Within r²SCAN, Gd-substituted Pbca ZrO2 (antipolar orthorhombic), Gd/(all cations) = 6.25%, compensating O vacancy site fraction = 1.56% (Zr30Gd2O63 SQS supercell, one configuration, matched to the polar phase's (001) plane at +1% biaxial strain, own lowest-energy orientation) (remark: not checked against measurements) is found to have a shortest edge of the pseudocubic cell of 5.033 Å, a middle edge of the pseudocubic cell of 5.150 Å and a longest edge of the pseudocubic cell of 5.345 Å.
Within GGA-PBEsol, antipolar orthorhombic Pbca ZrO2 with a germanium cation fraction of 6.25% (Zr30Ge2O64 SQS supercell, one configuration, matched to the polar phase's (001) plane at +2% biaxial strain, own lowest-energy orientation) (remark: not checked against measurements) is found to have a shortest edge of the pseudocubic cell of 4.919 Å, a middle edge of the pseudocubic cell of 5.133 Å and a longest edge of the pseudocubic cell of 5.385 Å.